Simulation summary

## L12 VRh3
LDA+SOC results
DOS near E_F (about ±0.4 eV): 0.779 states/eV per atom

## D88 Zr5Si3, Bi-for-Zr substitution (Bi_Zr) (8-fold site), 10% Bi
r²SCAN results
DOS near E_F (about ±0.4 eV): 0.616 states/eV per atom

## Mg4As3 (I-43d, cubic), neutral vacancy on the As sublattice (V_As), 56-atom cell
HSE06 results
DOS near E_F (about ±0.4 eV): 0.338 states/eV per atom

## Sc5Ga2Te (Fmmm)
HSE06 results
DOS near E_F (about ±0.4 eV): 0.838 states/eV per atom

## HfPtAl (P-62c, hexagonal), Sc-for-Hf substitution (Sc_Hf), 1 in 12
r²SCAN results
DOS near E_F (about ±0.4 eV): 0.378 states/eV per atom

## TaW4MoN6 (P3m1, trigonal)
r²SCAN results
DOS near E_F (about ±0.4 eV): 0.645 states/eV per atom

## TaRu5Al4 (P-1)
rev-vdW-DF2 results
DOS near E_F (about ±0.4 eV): 0.610 states/eV per atom

## In6AlP3As4 (Cm, monoclinic), neutral vacancy on the In sublattice (V_In) (site 4 of 6), 42-atom cell
LDA results
remark: doubtful: the cells may differ in a second way, such as a distortion that only some of them made, so their differences needn't come from the stated change
DOS near E_F (about ±0.4 eV): 0.451 states/eV per atom

## epsilon-tantalum(III) nitride (P-62m, hexagonal), Ag-for-Ta substitution (Ag_Ta) (3-fold site), 5.56% Ag
HISS results
DOS near E_F (about ±0.4 eV): 0.150 states/eV per atom

## Ni2PbPtO6 (R3, rhombohedral)
PBEsol results
DOS near E_F (about ±0.4 eV): 0.404 states/eV per atom
spin polarization near the Fermi level: -28.87 %
maximum local spin moment: 1.239 μB

## copper monoxide (P4_2/mmc, tetragonal), P-for-O substitution (P_O), 25% P
WC results
DOS near E_F (about ±0.4 eV): 0.321 states/eV per atom

## Sr2IrPt3Al4 (P-4m2, tetragonal), neutral vacancy on the Sr sublattice (V_Sr), 30-atom cell
r²SCAN results
DOS near E_F (about ±0.4 eV): 0.377 states/eV per atom

## TiNbSi4 (C2/m, monoclinic)
MS-PBEl results
DOS near E_F (about ±0.4 eV): 0.391 states/eV per atom

## Hf5Ti2C7 (P-1, triclinic), Zr-for-Hf substitution (Zr_Hf) (site 3 of 3), 1 in 10
r²SCAN results
DOS near E_F (about ±0.4 eV): 0.136 states/eV per atom

## Nb2RuCo3 (P6_3/mmc, hexagonal), Ir-for-Ru substitution (Ir_Ru), 1 in 6
r²SCAN+rVV10 results
DOS near E_F (about ±0.4 eV): 1.132 states/eV per atom
spin polarization near the Fermi level: -12.96 %
net magnetic moment of the simulation cell (spin only): 27.56 μB
maximum local spin moment: 1.603 μB

## Hf2Nb2VC5 (R3m, rhombohedral), W-for-vanadium substitution (W_V), 1 in 4
HSE06 results
DOS near E_F (about ±0.4 eV): 0.217 states/eV per atom

## TaW4N5 (Cm, monoclinic), neutral interstitial O atom (O_i), 30-atom cell
HSE06 results
DOS near E_F (about ±0.4 eV): 0.294 states/eV per atom

## ordered W0.5Mo0.5Pt (P4/mmm, tetragonal), neutral vacancy on the Mo sublattice (V_Mo), 32-atom cell
SOGGA results
remark: doubtful: the average over energy may be far from the value at the Fermi level itself, and can even change the other way
DOS near E_F (about ±0.4 eV): 0.764 states/eV per atom

## Sc4InC2S (P-6m2, hexagonal), neutral antisite S on the In sublattice (S_In), 32-atom cell
r²SCAN results
DOS near E_F (about ±0.4 eV): 0.243 states/eV per atom

## Ti3PtC2 (P6_3/mmc, hexagonal), neutral vacancy on the C sublattice (V_C), 48-atom cell
HISS results
DOS near E_F (about ±0.4 eV): 0.373 states/eV per atom

## BaIrAl2In2 (Pmc2_1, orthorhombic)
vdW-DF3-opt1 results
DOS near E_F (about ±0.4 eV): 0.321 states/eV per atom

## HfPd9Bi2 (P4/mmm), neutral N interstitial, 24-atom cell
rMS-RPBEl results
DOS near E_F (about ±0.4 eV): 0.482 states/eV per atom

## YPtAg2 (I4/mmm, tetragonal), neutral antisite Pt on the Y sublattice (Pt_Y), 36-atom cell
r²SCAN results
DOS near E_F (about ±0.4 eV): 0.368 states/eV per atom

## NiAs-type scandium monotelluride, Mo-for-Sc substitution (Mo_Sc), 1 in 24
r²SCAN+SOC results
DOS near E_F (about ±0.4 eV): 0.751 states/eV per atom